Computed values

Q: What does HSE06 give for V_O in TiN(001)/m-HfO<sub>2</sub>(010)/TiN(001) with 3.7×10¹⁴ cm⁻² extra O (within the monoclinic HfO<sub>2</sub> layer, d = 6.7 Å from the electrode's outermost plane, interface 2, 3 Hf neighbours, 9.4×10¹³ cm^-2) (remark: one site in one model)?
A: The number of electrons transferred from the defect to the electrode (Bader) is 1.16 and the shortest Hf-Hf distance across the vacancy is 3.68 angstrom.

Task: estimate the HSE06 result for interstitial H in a stack of orthorhombic Hf0.5Zr0.5O2 between TiN(111) electrodes with 5.6 more O per nm² (d = 2.5 Å from the electrode's outermost plane, interface 1, 6.3×10¹³ cm^-2) (remark: one site in one model; run without spin).
Answer: number of electrons transferred from the defect to the electrode (Bader) -0.41 and hydrogen Bader charge -0.55 e

Task: estimate the r2SCAN result for N on O's site in a stack of amorphous Al2O3 between TiN(001) electrodes with 5.2 more O per nm² (1.9 Å from the electrode's outer plane at interface 1, at a site bonded to 2 Al + 1 Ti, 8.6×10¹³ per cm²) (remark: one site in one model).
Answer: number of electrons transferred from the defect to the electrode (Bader) -0.23, shortest bond distance from the N atom, to a neighboring Ti 1.77 angstrom and nitrogen Bader charge -1.81 e

Q: What does LAK give for Al in place of Hf in a stack of (010) monoclinic HfO<sub>2</sub> between (111) Pt electrodes (within the monoclinic HfO<sub>2</sub> layer, d = 3.1 Å from the electrode's outermost plane, interface 1, 7 O neighbours, 9.4×10¹³ cm^-2) (remark: one site in one model; the defect moves or rebonds away from this site; run without spin)?
A: The number of electrons transferred from the defect to the electrode (Bader) is -0.50 and the aluminum Bader charge is 2.60 e.

Q: What does PBEsol give for Cl on O's site in a stack of amorphous Al2O3 between TaN(001) electrodes with 4.8 more O per nm² (2.0 Å from the electrode's outer plane at interface 1, at a site bonded to 2 Al + 1 Ta, 8.0×10¹³ per cm²) (remark: one site in one model)?
A: The number of electrons transferred from the defect to the electrode (Bader) is 0.42 and the chlorine Bader charge is -0.78 e.